triclinic Mg$_{3}$Zn$_{8}$GaTe$_{12}$ in #1
functional: HSEsol
total magnetic moment per atom: 0.00 Bohr magnetons per atom

orthorhombic cadmium tin arsenide in #55
functional: r²SCAN+rVV10
bulk modulus: 54 GPa